Calculated properties

crystal & case & theory & remark & ΔE$_{sw}$ (switching barrier) [meV per formula unit] & ΔE(reversed − initial), same dopant site occupancy [meV per formula unit] & c-axis spontaneous polarization, half the polarization change on switching [μC/cm2] \\
\hline
polar orthorhombic (Pca21) HfO2 with Al on 6.25% of the cation sites and compensating vacancies on 1.56% of the O sites & (001) film at 0% biaxial strain, one quasi-random Hf30Al2O63 cell, uniform polarization reversal through the tetragonal structure & DFT (LDA) & not checked against measurements; the tetragonal structure is distorted & 60.8 & 38.0 & 48.7 \\
HfO$_2$ in the polar orthorhombic Pca2_1 structure with La replacing 3.12% and Sc replacing 3.12% of the cations, charge-balanced by vacancies on 1.56% of the O sites & zero stress, single Hf$_{30}$LaScO$_{63}$ SQS, homogeneous polarization switching via the tetragonal phase & DFT-r2SCAN & not checked against measurements; the tetragonal structure is distorted & 63.8 & 26.1 & 47.5 \\